With PBEsol, we obtain for antiperovskite Mn<sub>3</sub>ZnC (opposite spins on successive (111) layers) a density of states within about 0.4 eV of the Fermi level of 0.951 states/eV per atom and a largest spin moment on one atom of 1.639 μB. In experiments on Mn3ZnC (cubic, Pm-3m), the ordered moment is 1.6 μB (for Mn, ferromagnetic cubic phase, between 233 K and 380 K). Calculations on zinc-blende InAs (space group F-43m, No. 216) (biaxially strained by +1% in the (110) plane) with SevenNet-l3i5 (machine-learned potential) yield an energy relative to the unstrained cell of 1.593 meV/atom and a mean in-plane stress, positive in tension of 0.860 GPa.